Within HSE, a (11-20) film of MgScIr₂Ga₂ intermetallic (about 9 Å thick, with Ge for the outermost Ga) (remark: doubtful) is found to have a DOS within ~0.2 eV of EF of 0.311 states/eV per atom.
Within mBEEF, a sheet of ScSe₄Te in C2/m (2 layers) is found to have a DOS within ~0.2 eV of EF of 0.479 states/eV per atom.
The (010) surface of Ti₂TaAl₃ intermetallic in Cmmm (11.9 Å film) was studied in MS-B86bl, where its DOS within ~0.2 eV of EF equals 0.708 states/eV per atom.
The (11-20) surface of Ti₂AlC (titanium aluminum carbide) in R3m (6.1 Å film) was studied in r²SCAN, where its DOS within ~0.2 eV of EF equals 0.782 states/eV per atom.
A (101) film of Nb₂Pt intermetallic (about 12 Å thick, with Ta for the outermost Nb) was studied in GGA-PBEsol, where its DOS within ~0.2 eV of EF equals 1.085 states/eV per atom.
Within rev-vdW-DF2, a sheet of CGeInV in R3m (3 layers) is found to have a DOS within ~0.2 eV of EF of 0.388 states/eV per atom.
A (0001) film of Rh₂In₃ intermetallic (about 11 Å thick, with Al for the outermost In) was studied in SCAN+rVV10, where its DOS within ~0.2 eV of EF equals 0.495 states/eV per atom.
The (010) surface of GdSn₂ intermetallic in Cmcm (8.1 Å film) was studied in PBEsol+U+SOC, where its DOS within ~0.2 eV of EF equals 0.650 states/eV per atom, its maximum site-projected spin moment equals 6.908 Bohr magnetons and its maximum absolute local orbital moment equals 0.007 Bohr magnetons.